Computed values

C18H15N3O (P21) / r2SCAN+rVV10 shifted to the HSE06 gap / refractive index n (λ → ∞): 1.86 / high-frequency dielectric constant: 3.45 / 589 nm refractive index: 1.94 / optical birefringence (λ → ∞): 0.443 / birefringence Δn at 589 nm: 0.551 / Abbe number: 13
rhombohedral cesium lead chloride (Cs6PbCl8) (R-3) / r2SCAN shifted to the HSE06 gap+SOC / refractive index n (λ → ∞): 1.69 / high-frequency dielectric constant: 2.87 / 589 nm refractive index: 1.73 / optical birefringence (λ → ∞): 0.004 / birefringence Δn at 589 nm: 0.005 / Abbe number: 29
monoclinic strontium calcium antimonide (Sr2Ca3Sb4) (P21/c) / r2SCAN+rVV10 shifted to the HSE06 gap / refractive index n (λ → ∞): 3.28 / high-frequency dielectric constant: 10.8 / 589 nm refractive index: 4.02 / optical birefringence (λ → ∞): 0.228 / birefringence Δn at 589 nm: 0.704 / direct absorption edge (α = 1 μm⁻¹): 0.77 eV
CsGdTe2 (P63/mmc) / r2SCAN+rVV10 shifted to the HSE06 gap / refractive index n (λ → ∞): 2.49 / high-frequency dielectric constant: 6.20 / 589 nm refractive index: 2.83 / optical birefringence (λ → ∞): 0.118 / birefringence Δn at 589 nm: 0.281 / direct absorption edge (α = 1 μm⁻¹): 2.33 eV
Sr2BiInSe5 (Cmc21) / r2SCAN+rVV10 shifted to the HSE06 gap / refractive index n (λ → ∞): 2.81 / high-frequency dielectric constant: 7.88 / 589 nm refractive index: 3.20 / optical birefringence (λ → ∞): 0.146 / birefringence Δn at 589 nm: 0.216 / direct absorption edge (α = 1 μm⁻¹): 2.32 eV
Na2GaAlO4 (I-4) / r2SCAN shifted to the HSE06 gap / refractive index n (λ → ∞): 1.61 / high-frequency dielectric constant: 2.60 / 589 nm refractive index: 1.63 / optical birefringence (λ → ∞): 0.009 / birefringence Δn at 589 nm: 0.010 / Abbe number: 47
RaEuBr4 (C2/c) / r2SCAN+rVV10 shifted to the HSE06 gap / refractive index n (λ → ∞): 1.81 / high-frequency dielectric constant: 3.26 / 589 nm refractive index: 1.87 / optical birefringence (λ → ∞): 0.076 / birefringence Δn at 589 nm: 0.174 / Abbe number: 7.0
monoclinic thallium cerium promethium sulfide (Tl3CePm2S6) (C2/m) / r2SCAN+rVV10 shifted to the HSE06 gap / refractive index n (λ → ∞): 2.37 / high-frequency dielectric constant: 5.61 / 589 nm refractive index: 2.46 / optical birefringence (λ → ∞): 0.018 / birefringence Δn at 589 nm: 0.017 / direct absorption edge (α = 1 μm⁻¹): 2.75 eV
cubic perovskite cesium calcium chloride / r2SCAN+rVV10 shifted to the HSE06 gap / refractive index n (λ → ∞): 1.66 / high-frequency dielectric constant: 2.76 / 589 nm refractive index: 1.68 / Abbe number: 47 / direct absorption edge (α = 1 μm⁻¹): 7.08 eV / computed E_onset − E_g: 0.23 eV [experimental value: refractive index 1.603 (at 589 nm)]
tetragonal rubidium palladium hydride (Rb2PdH4) (P42/mnm) / r2SCAN shifted to the HSE06 gap / refractive index n (λ → ∞): 1.70 / high-frequency dielectric constant: 2.88 / 589 nm refractive index: 1.75 / optical birefringence (λ → ∞): 0.023 / birefringence Δn at 589 nm: 0.021 / Abbe number: 20
rhombohedral rubidium gallium iodide (RbGaI2) (R-3m) / r2SCAN+rVV10 shifted to the HSE06 gap / refractive index n (λ → ∞): 2.08 / high-frequency dielectric constant: 4.32 / 589 nm refractive index: 2.18 / optical birefringence (λ → ∞): 0.047 / birefringence Δn at 589 nm: 0.060 / Abbe number: 14
triclinic rubidium sodium silver fluoride (RbNa2AgF8) (P-1) / r2SCAN shifted to the HSE06 gap / refractive index n (λ → ∞): 1.67 / high-frequency dielectric constant: 2.78 / 589 nm refractive index: 1.75 / optical birefringence (λ → ∞): 0.126 / birefringence Δn at 589 nm: 0.168 / direct absorption edge (α = 1 μm⁻¹): 2.38 eV
KBaAs (P63/mmc) / r2SCAN+rVV10 shifted to the HSE06 gap / refractive index n (λ → ∞): 2.74 / high-frequency dielectric constant: 7.52 / 589 nm refractive index: 3.32 / optical birefringence (λ → ∞): 0.041 / birefringence Δn at 589 nm: 0.426 / direct absorption edge (α = 1 μm⁻¹): 1.41 eV
monoclinic CaSnP4O12 (C2/c) / r2SCAN shifted to the HSE06 gap / refractive index n (λ → ∞): 1.64 / high-frequency dielectric constant: 2.70 / 589 nm refractive index: 1.67 / optical birefringence (λ → ∞): 0.039 / birefringence Δn at 589 nm: 0.043 / Abbe number: 38
Bi2OSe2 (P4/nmm) / r2SCAN+rVV10 shifted to the HSE06 gap / refractive index n (λ → ∞): 4.02 / high-frequency dielectric constant: 16.2 / 589 nm refractive index: 4.09 / optical birefringence (λ → ∞): 1.110 / birefringence Δn at 589 nm: 0.757 / direct absorption edge (α = 1 μm⁻¹): 1.11 eV
triclinic Hf2ON2 (P1) / r2SCAN shifted to the HSE06 gap / refractive index n (λ → ∞): 2.48 / high-frequency dielectric constant: 6.17 / 589 nm refractive index: 2.58 / optical birefringence (λ → ∞): 0.031 / birefringence Δn at 589 nm: 0.038 / Abbe number: 20
orthorhombic lanthanum lutetium oxide (Pnma) / r2SCAN shifted to the HSE06 gap / refractive index n (λ → ∞): 1.98 / high-frequency dielectric constant: 3.92 / 589 nm refractive index: 2.01 / optical birefringence (λ → ∞): 0.041 / birefringence Δn at 589 nm: 0.043 / Abbe number: 49
hexagonal calcium vanadium oxide (Ca10V6O25) (P-6) / r2SCAN shifted to the HSE06 gap / refractive index n (λ → ∞): 1.90 / high-frequency dielectric constant: 3.62 / 589 nm refractive index: 1.95 / optical birefringence (λ → ∞): 0.015 / birefringence Δn at 589 nm: 0.015 / Abbe number: 28
monoclinic Cs2Ge2S5 (C2/c) / r2SCAN+rVV10 shifted to the HSE06 gap / refractive index n (λ → ∞): 2.04 / high-frequency dielectric constant: 4.17 / 589 nm refractive index: 2.12 / optical birefringence (λ → ∞): 0.018 / birefringence Δn at 589 nm: 0.022 / Abbe number: 18
monoclinic fluorosulfonyl azide (Cc) / r2SCAN+rVV10 shifted to the HSE06 gap / refractive index n (λ → ∞): 1.65 / high-frequency dielectric constant: 2.73 / 589 nm refractive index: 1.68 / optical birefringence (λ → ∞): 0.363 / birefringence Δn at 589 nm: 0.394 / Abbe number: 41
monoclinic TiP4O12 (C2/c) / r2SCAN shifted to the HSE06 gap / refractive index n (λ → ∞): 1.73 / high-frequency dielectric constant: 2.99 / 589 nm refractive index: 1.76 / optical birefringence (λ → ∞): 0.106 / birefringence Δn at 589 nm: 0.128 / Abbe number: 27
orthorhombic AgHI2 (Pccm) / r2SCAN+rVV10 shifted to the HSE06 gap / refractive index n (λ → ∞): 2.14 / high-frequency dielectric constant: 4.59 / 589 nm refractive index: 2.23 / optical birefringence (λ → ∞): 0.214 / birefringence Δn at 589 nm: 0.248 / Abbe number: 17
monoclinic CoMn3(PO4)4 (Pm) / r2SCAN+U shifted to the HSE06 gap / refractive index n (λ → ∞): 1.94 / high-frequency dielectric constant: 3.74 / 589 nm refractive index: 2.08 / optical birefringence (λ → ∞): 0.095 / birefringence Δn at 589 nm: 0.102 / direct absorption edge (α = 1 μm⁻¹): 2.31 eV
monoclinic SrNb(PO4)2 (C2/m) / r2SCAN shifted to the HSE06 gap / refractive index n (λ → ∞): 1.74 / high-frequency dielectric constant: 3.02 / 589 nm refractive index: 1.78 / optical birefringence (λ → ∞): 0.061 / birefringence Δn at 589 nm: 0.076 / direct absorption edge (α = 1 μm⁻¹): 2.44 eV
monoclinic EuAsO2I (P21/m) / r2SCAN shifted to the HSE06 gap / refractive index n (λ → ∞): 2.11 / high-frequency dielectric constant: 4.44 / 589 nm refractive index: 2.29 / optical birefringence (λ → ∞): 0.113 / birefringence Δn at 589 nm: 0.179 / direct absorption edge (α = 1 μm⁻¹): 2.33 eV
orthorhombic calcium lanthanum vanadium oxide (CaLa3VO8) (Cmcm) / r2SCAN shifted to the HSE06 gap / refractive index n (λ → ∞): 1.98 / high-frequency dielectric constant: 3.92 / 589 nm refractive index: 2.02 / optical birefringence (λ → ∞): 0.038 / birefringence Δn at 589 nm: 0.041 / Abbe number: 32
monoclinic Ca-La-Pa-Bi compound Ca2LaPaBi4 (P2/m) / r2SCAN+rVV10 shifted to the HSE06 gap / refractive index n (λ → ∞): 4.29 / high-frequency dielectric constant: 18.4 / 589 nm refractive index: 3.34 / optical birefringence (λ → ∞): 0.309 / birefringence Δn at 589 nm: 0.263 / direct absorption edge (α = 1 μm⁻¹): 0.47 eV
orthorhombic manganese aluminum silicide (MnAlSi) (Pnma) / r2SCAN shifted to the HSE06 gap / refractive index n (λ → ∞): 3.90 / high-frequency dielectric constant: 15.2 / 589 nm refractive index: 4.39 / optical birefringence (λ → ∞): 0.140 / birefringence Δn at 589 nm: 0.253 / direct absorption edge (α = 1 μm⁻¹): 2.43 eV
monoclinic Rb3AsCl6 (P21/c) / r2SCAN+rVV10 shifted to the HSE06 gap / refractive index n (λ → ∞): 1.81 / high-frequency dielectric constant: 3.26 / 589 nm refractive index: 1.86 / optical birefringence (λ → ∞): 0.010 / birefringence Δn at 589 nm: 0.013 / Abbe number: 19
Cs5AsS4Br2 (Amm2) / r2SCAN+rVV10 shifted to the HSE06 gap / refractive index n (λ → ∞): 1.78 / high-frequency dielectric constant: 3.18 / 589 nm refractive index: 1.83 / optical birefringence (λ → ∞): 0.017 / birefringence Δn at 589 nm: 0.018 / Abbe number: 24
triclinic ordered BaSe1.5S0.5 (P1) / r2SCAN+rVV10 shifted to the HSE06 gap / refractive index n (λ → ∞): 2.42 / high-frequency dielectric constant: 5.87 / 589 nm refractive index: 2.97 / optical birefringence (λ → ∞): 0.751 / birefringence Δn at 589 nm: 1.665 / direct absorption edge (α = 1 μm⁻¹): 2.10 eV
trigonal phosphorus oxynitride (P32) / r2SCAN shifted to the HSE06 gap / refractive index n (λ → ∞): 1.79 / high-frequency dielectric constant: 3.19 / 589 nm refractive index: 1.81 / optical birefringence (λ → ∞): 0.015 / birefringence Δn at 589 nm: 0.017 / Abbe number: 61